Crystal, Symmetry, System, Method, Remark, Result
bare Ru(0001) slab, -, "reaction Ru(EtCp)2 → C14H17Ru* + H* (by C-H scission; Ru(EtCp)2 = bis(ethylcyclopentadienyl)ruthenium) at a full inhibitor layer of butanoic acid (bound by nPrCOOH → C4H7O2* + ½ H2; 6.3 per nm²), less one molecule per cell,, 10 Pa gas pressure, 1.57 nm² cell", transition-state theory on r²SCAN+rVV10, "not checked against measurements; an unconfirmed saddle; the inhibitors move aside, over an unknown barrier; with estimated vibrations", Arrhenius activation energy referenced to the adsorbed state at 250 °C 1.77 eV; log10 of the prefactor of the reaction from the adsorbed state in s⁻¹ at 250 °C 12.8; log10 of the rate constant from the adsorbed state in s⁻¹ at 250 °C -4.2; log10 of the reverse rate constant in s⁻¹ at 250 °C 6.9; log10 of the reaction probability at 250 °C -18.5
V_O(2H) in amorphous InGaZnO₄ obtained with a 270 K/ps quench, -, "no. of sampled sites that can trap electrons: 8, Fermi level position: CBM", HISS, a learned potential made the glass; not checked against measurements, fraction of sites where charge state +2 has the lowest formation energy 75 %; fraction of sites where charge state 0 has the lowest formation energy 25 %
Si-I, -, "defect pair of Ge on a lattice site and N on a lattice site, minimum-energy configuration at every charge state", r²SCAN, -, "lowest principal elastic dipole moment at charge 0 (positive sign: defect expands the lattice) -15.7 eV; intermediate eigenvalue of the elastic dipole tensor in charge state 0 (positive for lattice expansion) -15.7 eV; elastic dipole tensor, max. principal value (q = 0, > 0 for expansion) 0.2 eV"
cyclo[C(CH₂CH₃)CH₂CH₂CH₂CH](ads) on Rh(211), -, -, detailed balance with unit sticking on r²SCAN+rVV10//rev-vdW-DF2, the same calculation in rev-vdW-DF2 missed its lab check on binding energies; the slab's lower magnetic state isn't used, lg(k_des/s⁻¹) at T = 200 °C -7.5; lg(k_des/s⁻¹) at T = 300 °C -3.1; lg(k_des/s⁻¹) at T = 400 °C -0.1
production of OH⁻ plus Pt(OH) by dissociative attachment of a free electron to vapor-phase Pt(OH)₂, -, -, B2GP-PLYP-D3(BJ)//ωB97X-D3(BJ), not checked against measurements; a ground state's spin is unsure, thermochemical onset at 0 K 1.71 eV
"C dangling bond (backed by three Si, a C adatom over a second-layer C) with added H near the interface of SiO2 on the polar faces of 4H-SiC", -, "depth 0.4 Å from interface 1 into amorphous SiO₂, 4H-SiC Si face (0001)", r²SCAN, one site in one model; a lower structure may be missing; the same calculation in HSE06 missed its lab check, "E_bind of H (isolated-atom reference, positive = stable against loss of the atom), same charge +1 with and without the atom 2.21 eV; E_bind of H (isolated-atom reference, positive = stable against loss of the atom), same charge 0 with and without the atom 4.58 eV; binding energy with respect to free atomic hydrogen (positive when bound) for E_F at the valence band edge of 4H-SiC 2.58 eV; E_b vs. free H atom (E_F = E_v + E_g/2 in 4H-SiC, > 0 if bound) 3.88 eV; H binding energy relative to the gas-phase atom (positive when bound, electron chemical potential at the 4H-SiC CBM) 4.58 eV"
diffusion of the Al vacancy along the coincidence interface of Al3Sc(111) with Ti(0001), -, "heterointerface cell of 1:4 surface cells at 0°, Ti lattice strained to fit by -1.6% and -1.6%", GGA-PBEsol, the same calculation in r2SCAN missed its lab check; an idealized interface, E_seg relative to the same defect in bulk Al₃Sc (negative = bound) 0.28 eV
amorphous SiO₂ film surface with an areal OH density of 4.1/nm², -, "NH3 adsorbed on a full inhibitor layer of bis(dimethylamino)dimethylsilane (bound by SiMe2(NMe2)2 + H* → SiC4H12N* + C2H7N; 2.1 per nm²), slab cell with a surface area of 1.45 nm²", r²SCAN+rVV10, one patch of a glass that a learned potential made; the slab has a lower form, "Δμ per cell on adsorption (positive for positive end outward) 0.05 e Å; zero-point energy correction to the adsorption energy 0.07 eV; entropy change upon adsorption within the harmonic approximation, T = 250 °C, p = 1 bar -133 J/(mol K)"
pair of neutral F and Mg atoms in vacuum, -, "lowest-lying state found, central collision (b = 0), energy in the centre-of-mass frame", scalar-relativistic ωB97M-V, not checked against measurements, distance of closest approach at 1 eV 1.298 Å; distance of closest approach at 3 eV 1.249 Å; distance of closest approach at 10 eV 1.138 Å; distance of closest approach at 30 eV 0.979 Å; distance of closest approach at 100 eV 0.717 Å; distance of closest approach at 300 eV 0.4919 Å
an isolated pair of neutral Be and Br atoms, -, "lowest electronic state found, the interaction energy over the bare nuclei's repulsion", scalar-relativistic r²SCAN, not checked against measurements, screening function at an interatomic distance of 1.4 Å 0.00131; screening function at an interatomic distance of 1.5 Å -0.000471; screening function at an interatomic distance of 1.6 Å -0.00175
an extra Ga atom in amorphous Si2N2O, -, "charge +3, Fermi level at mid-gap, mean over cells' lowest sites", r²SCAN+rVV10 on r²SCAN geometries, not checked against measurements; a learned potential made the glass; the guest binds to a flaw of the glass in some cells, solution energy referenced to bulk Ga 4.74 eV; solution energy referenced to the isolated Ga atom 1.71 eV
perovskite cell of 8 SrTiO₃ units with 6 of its strontium atoms replaced by barium, -, "one quasirandom arrangement, vanishing stress tensor, sp. gr. Cm", HSE06 on r²SCAN+rVV10 geometries, not checked against measurements, calculated band gap 3.73 eV
cubic nickel silicide (NiSi₂), No. 225, "free-standing [100] nanowire (d = 1.21 nm), modeled as a periodic Ni₁₆Si₃₂ cell of 48 atoms", PBEsol on rescaled r²SCAN geometries, this method missed its lab check on elements' work functions, WF 4.78 eV
gas-phase dissociation SbH2(OiPr) → SbH(OiPr) + H, -, -, ωB97M-V//ωB97X-D3(BJ), not checked against measurements, BDE(0 K) 2.69 eV
"OH-terminated amorphous MoO₃ (4.1 groups/nm², a model for natively oxidized Mo) relative to OH-terminated amorphous SiO₂ (4.1 groups/nm²)", -, "initial uptake of HfCl4 after the inhibitor (dimethylamino)trimethylsilane (100 Pa; a full layer wherever it stays), p_precursor = 10 Pa", transition-state theory on r²SCAN+rVV10 (no better than guessing on published processes), "this method missed its lab check on sticking probabilities; first steps on ideal surfaces, not a film's selectivity; one patch of a glass that a learned potential made; the slab has a lower form; this approach missed its lab check on selectivity; uptake on SiO2 may be too high; uptake on oxidised Mo is rough", "log₁₀(r(oxidised Mo)/r(SiO₂)), T = 150 °C 9.5"
H₂S/NiO(100) adsorption system with a bare substrate, -, "undissociated, 0.73 molecules/nm²", RPBE-D3//r²SCAN+rVV10, not checked against measurements; no Hubbard U, "adsorption energy, defined as E(adsorbate/surface) − E(surface) − E(free adsorbate) -0.63 eV"